tetragonal PdB₂S₄ [P4₂/mnm] was studied in HSE06 hybrid DFT, where its calculated least direct gap equals 1.94 eV. Ba3Np2Hf2O13 [I4/mmm] was studied in r2SCAN meta-GGA, where its net moment equals 0.0 μB/atom. Within r2SCAN meta-GGA, Ni8Sn [I4/mmm] is found to have a volume of 11 Å³/atom. orthorhombic KTlPbBr₄ [Imma] was studied in r2SCAN meta-GGA, where its net moment equals 0.0 μB/atom.